| Crystal | Symmetry | System | Method | Remark | Surface energy [J/m2] |
|---|---|---|---|---|---|
| Ag2HgSnSe3S | #8 | (001) surface plane | r2SCAN+rVV10 | - | 0.3 |
| Ba2ZnO3 | #15 | (10-1) surface plane | r²SCAN | - | 0.6 |
| MgAl5 | P6/mmm | (11-21) surface | r2SCAN+rVV10 | perhaps lowered by a distortion | 0.8 |
| Ta5Si3N | #193 | (10-10) surface plane | r²SCAN | - | 2.5 |
| Ba4MgSi2N6 | #70 | (010) surface plane | r2SCAN+rVV10 | - | 0.9 |
| hexagonal lithium peroxide | #194 | (20-21) surface plane | r²SCAN | may be polar | 1.0 |
| TaCu | P4/nmm | (110) surface | r2SCAN+rVV10 | - | 2.6 |
| NbIrZn | #189 | (11-21) surface plane | r²SCAN | - | 2.0 |
| Ti6AuSn | #200 | (100) surface plane | r²SCAN | - | 1.8 |
| SrAu10Zn2 | #69 | (011) surface plane | r²SCAN | perhaps lowered by a distortion | 0.9 |
| VCrGeC | #164 | (01-11) surface plane | r²SCAN | - | 1.9 |
| NiCu4Al5 | #12 | (11-2) surface plane, spin-unpolarized | r²SCAN | - | 1.7 |